{"compound": "In₃Na₂Zn", "space_group": "Cm", "method": "r2SCAN", "volume [Å3/atom]": 25.3}
{"compound": "Mg2CoH5", "space_group": "P4/nmm", "expt.": "formation enthalpy -215 kJ/mol", "method": "r2SCAN", "ΔH_f [eV per atom]": -0.30}
{"compound": "Fe₅Sn", "space_group": "P3̄m1", "method": "PBEsol", "bulk modulus [GPa]": 169}
{"compound": "In₂SeSn", "space_group": "I4̄2d", "method": "HSE06+D3", "highest Γ-point phonon frequency without LO–TO splitting (HSE06) [cm-1]": 208}
{"compound": "CaPbTe₂", "space_group": "P4/mmm", "system": "(100) surface plane", "method": "r2SCAN", "E_surf [J/m^2]": 0.41}
{"compound": "Ga₄GeSb₂Se", "space_group": "I4̄2m", "method": "r2SCAN", "volume [Å3/atom]": 26.4}
{"compound": "Ba₃O₅Ti", "space_group": "I4/mcm", "system": "(100) surface plane", "method": "r2SCAN", "valence band maximum below the vacuum level [eV]": 2.60}
{"compound": "Ca₃O₄Zn", "space_group": "Cm", "method": "HSE06", "calculated direct gap E_g^dir [eV]": 3.78, "mass per unit volume [g cm⁻³]": 3.38, "ΔE vs. competing phases [meV per atom]": 130}
{"compound": "AlCuTe₃Zn", "space_group": "Cm", "method": "an optimally tuned hybrid (PBE-based, with a spin-orbit correction)", "offset of the lowest direct gap above the band gap, calculated with the optimally tuned hybrid [eV]": 0.04}
{"compound": "Ca5Ge3O11", "space_group": "P-1", "method": "r2SCAN", "κ_L along the highest-κ direction at 300 K (r2SCAN, BTE) [W/(m·K)]": 2.34}
{"compound": "C₄N₆", "space_group": "Cmce", "method": "HSE06", "calculated direct gap E_g^dir [eV]": 2.99}
{"compound": "Cd4SeS3", "space_group": "P-43m", "system": "(100) surface", "method": "r2SCAN+rVV10", "E_surf [J/m^2]": 0.69}
{"compound": "α-MnMoO4", "space_group": "C2/m", "method": "Meep, on r2SCAN with the gap of HSE06", "extinction ratio of the wire-grid polarizer at 365 nm [dB]": 1.4, "wire-grid pass-axis transmission (365 nm) [%]": 94}
{"compound": "As₄Ge₂MgZn", "space_group": "I4̄", "method": "r2SCAN", "r2SCAN-calculated ε_inf": 11.71}
{"compound": "Cu₂PbS₄Si", "space_group": "P3₂21", "method": "HSE06+D3", "ΔH_f [eV per atom]": -0.58}
{"compound": "Cl₂Cu₂O₄Sr₃", "space_group": "I4/mmm", "system": "(001) surface plane", "method": "r2SCAN", "valence band maximum below the vacuum level [eV]": 5.64}
{"compound": "O₅TeZn₂", "space_group": "C2/c", "method": "r2SCAN", "κ_L along the highest-κ direction at 300 K (r2SCAN, BTE) [W/(m·K)]": 4.12, "r2SCAN isotope effect P = (κ_pure − κ_nat)/κ_nat on the lattice thermal conductivity at 300 K [%]": 0.6}
{"compound": "Sn3S", "space_group": "Pmm2", "method": "r2SCAN+rVV10", "ΔH_f [eV per atom]": -0.16}
{"compound": "Ba8Nb7O24", "space_group": "P3m1", "method": "r2SCAN", "ΔH_f [eV per atom]": -3.14}
{"compound": "InSbSe", "space_group": "P-3m1", "method": "r2SCAN+rVV10 with the gap of HSE06, with independent particles", "k_film(193 nm)": 2.19, "Re(ñ) of the film at 193 nm": 1.23}
{"compound": "Gd₆O₁₂Te", "space_group": "R3̄", "method": "r2SCAN", "ΔH_f [eV per atom]": -3.29}
{"compound": "AgLa₄Te₃", "space_group": "P2/c", "method": "Boltzmann equation in r2SCAN+rVV10", "remark": "without scattering by electrons; metallic, and in good metals electrons carry most of the heat; the lattice part leaves out scattering by electrons, so may be too high", "κ_L,max/κ_L,min at 300 K (r2SCAN, BTE)": 1.12, "smallest principal value of the lattice thermal conductivity tensor at 300 K from the Boltzmann transport equation with r²SCAN [W/(m·K)]": 8.55, "mean κ_lat at T = 300 K obtained by solving the phonon Boltzmann equation with r2SCAN force constants [W/(m·K)]": 8.92}
{"compound": "LuGaO3", "space_group": "P63cm", "method": "HSE06", "calculated direct gap E_g^dir [eV]": 4.60, "calculated electronic band gap E_g with SOC included [eV]": 4.56}
{"compound": "Na3Ca2Cl7", "space_group": "Cmc21", "system": "(010) surface", "method": "r2SCAN", "E_surf [J/m^2]": 0.31}